First-principles data

ZrGe2O6 [P42/mnm] by r2SCAN+rVV10 -> density 5.89 g/cm³, energy above competing phases 130 meV/atom, cohesive energy 5.89 eV/atom
Ba2SnS3F2 [#62] by r2SCAN -> calculated band gap 2.79 eV; vs experiment: Ba2SnS3F2 (orthorhombic): band gap = 3.21 eV (powder)
CaCu2Ga2 [#129] by r2SCAN -> formation energy -0.34 eV per atom
Ag2AlBSe4 [I-4] by HSE06 -> calculated least direct gap 2.46 eV